First-principles data

- ferroelectric Pca2_1 HfO2(001) film sandwiched between Nb(110) electrodes under short-circuit conditions, 8 cation planes thick, bcc Nb strained to fit the film, abrupt single-domain model, polarization counted from cubic fluorite, planes counted from the interface that the polarization points away from: r2SCAN+rVV10 (remark: not checked against measurements) PDOS of cation plane 1 at the Fermi level 0.14 per eV per cation, PDOS of cation plane 2 at the Fermi level 0.0057 per eV per cation, PDOS of cation plane 3 at the Fermi level 0.00049 per eV per cation, PDOS of cation plane 4 at the Fermi level 4e-05 per eV per cation, PDOS of cation plane 5 at the Fermi level 8.8e-05 per eV per cation, PDOS of cation plane 6 at the Fermi level 0.0011 per eV per cation
- polar orthorhombic (Pca21) Hf0.5Zr0.5O2 with Mg on 3.12% of the cation sites and compensating vacancies on 1.56% of the O sites, (001) film at -2% biaxial strain, one quasi-random Zr16Hf15MgO63 cell, single domain, axis 1 the long one and 3 along the polarization as counted from fluorite: r2SCAN+rVV10 (remark: not checked against measurements; functionals disagree widely) d33,eff of a clamped film along the film normal -1.55 pm/V
- Cl substituting for Co at the coincidence interface of Si-terminated CoSi2(111) with N-terminated WC-type TaN(0001), one solute atom per 0.86 nm², matched at 7:12 surface cells, rotated by 10.9°, TaN strained by -2.2% and -2.2%: PBEsol (remark: the same calculation in r2SCAN missed its lab check; an idealized interface, with no sites tried inside the TaN; a lower structure may exist; the clean interface may be only metastable; the conductor would break within itself first; the fracture surfaces are metastable) effect of solute on work of separation, per solute atom, Rice-Wang (positive = cohesion-enhancing, negative = embrittling), CoSi2-side fracture surface carrying the solute -2.03 eV
- gaseous MoCpF2, name: (cyclopentadienyl)difluoromolybdenum: ωB97M-V without VV10//ωB97X-D3(BJ) (remark: not checked against measurements; a ground state's spin is unsure) mean static electronic polarizability volume α′ 12.8 Å³
- CH2CO(ads) → CH2C(ads) + O(ads) on the Pt(111) surface: harmonic transition-state theory on rev-vdW-DF2 (remark: this method missed its lab check on barriers) decadic logarithm of the forward rate coefficient in s⁻¹ at 200 °C -10.7, decadic logarithm of the forward rate coefficient in s⁻¹ at 300 °C -6.7, decadic logarithm of the forward rate coefficient in s⁻¹ at 400 °C -3.9, base-10 logarithm of the per-site reverse rate constant in s⁻¹ at 300 °C and unit coverages -0.2, log10 of the reactive sticking coefficient at 300 °C -8.4
- wurtzite ZnO (P63mc), vacancy of Zn next to interstitial H, charge -1, Cs symmetry, local vibrational mode: the 3rd highest of 5 found about its light atoms, a bend or wag of H across its bond to O: RPBE at r2SCAN's lattice (remark: further local modes may be missing) mode frequency (harmonic) 874 cm⁻¹
- hydrogenated amorphous silicon nitride (SiN:H) with 20% H (modelled as Si44N62H26), reaction Si-N + HF → Si-F + H-N of one molecule with one Si-N bond, at one 1.78 Å bond picked for a low transition state, with the attacked Si bonded to 4 N, and the leaving N to 1 H and 2 Si at angles of 112° and 133° to the bond, with the molecule beside it, before it reacts: r2SCAN+rVV10 (remark: the glass is a bond-switching model) Bader charge on the attacked Si atom 3.04 e, net Bader charge on the departing N -1.96 e, Bader charge q of the F from the incoming molecule -0.81 e, net Bader charge on the transferring H 0.72 e
- AlN (wurtzite), Ge content 18.8% of cation sites, compensating cation vacancies 6.25% of cation sites, unstressed, one Al36Ge9N48 SQS, uniform polarity inversion across the flat-layer hexagonal state: r2SCAN+rVV10 (remark: this method missed its lab check; real films switch at far lower fields) intrinsic coercive field from the maximum slope of the switching path, forward 29.3 MV/cm, intrinsic Ec from the steepest slope of the path (backward) 28.6 MV/cm